Computed values

211 MAX phase V2AlC, Ag atom occupying an Al lattice site, 1 in 8
functional: vdW-DF2
DOS within ~0.4 eV of EF: 0.609 states/eV per atom

Li3AgGa2Al3 in P-62m
functional: HSE06
DOS within ~0.4 eV of EF: 0.242 states/eV per atom